MoTe2 on HfS3 by HSE06 with r2SCAN's spin-orbit shift -> calculated E$_{g}$(HfS$_{3}$) 1.94 eV, calculated E$_{g}$(MoTe$_{2}$) 1.37 eV
HfNBr/BiOBr van der Waals heterostructure by HSE06 with r2SCAN's spin-orbit shift -> calculated E$_{g}$(BiOBr) 3.08 eV, calculated E$_{g}$(HfNBr) 2.97 eV
antimonene/WSe$_{2}$ van der Waals heterostructure by HSE06 with r2SCAN's spin-orbit shift -> calculated E$_{g}$(WSe$_{2}$) 1.72 eV, calculated E$_{g}$(antimonene) 1.47 eV
TiNBr/MoSi$_{2}$N$_{4}$ van der Waals heterostructure by HSE06 with r2SCAN's spin-orbit shift (remark: unreliable, as it has next to no gap) -> calculated E$_{g}$(MoSi$_{2}$N$_{4}$) 2.40 eV, calculated E$_{g}$(TiNBr) 1.60 eV
BN/HfSe$_{2}$ van der Waals heterostructure by HSE06 with r2SCAN's spin-orbit shift -> calculated E$_{g}$(HfSe$_{2}$) 1.13 eV, calculated E$_{g}$(BN) 5.65 eV
MoSSe on PtS2 by HSE06 with r2SCAN's spin-orbit shift -> calculated E$_{g}$(PtS$_{2}$) 2.62 eV, calculated E$_{g}$(MoSSe) 1.94 eV
CdCl$_{2}$/PdSe$_{2}$ van der Waals heterostructure by HSE06 with r2SCAN's spin-orbit shift -> calculated E$_{g}$(PdSe$_{2}$) 2.25 eV, calculated E$_{g}$(CdCl$_{2}$) 5.39 eV
PtSSe/WS$_{2}$ van der Waals heterostructure by HSE06 with r2SCAN's spin-orbit shift -> calculated E$_{g}$(WS$_{2}$) 2.04 eV, calculated E$_{g}$(PtSSe) 2.11 eV
Mg(OH)$_{2}$/SnSe$_{2}$ van der Waals heterostructure by HSE06 with r2SCAN's spin-orbit shift (remark: unreliable, as it has next to no gap) -> calculated E$_{g}$(SnSe$_{2}$) 1.45 eV, calculated E$_{g}$(Mg(OH)$_{2}$) 4.69 eV
MoTeSe/HfNCl van der Waals heterostructure by HSE06 with r2SCAN's spin-orbit shift -> calculated E$_{g}$(HfNCl) 3.37 eV, calculated E$_{g}$(MoTeSe) 1.59 eV
GeH on MoS2 by HSE06 with r2SCAN's spin-orbit shift -> calculated E$_{g}$(MoS$_{2}$) 2.07 eV, calculated E$_{g}$(GeH) 1.95 eV
BiTeBr/InSe van der Waals heterostructure by HSE06 with r2SCAN's spin-orbit shift -> calculated E$_{g}$(InSe) 2.39 eV, calculated E$_{g}$(BiTeBr) 1.41 eV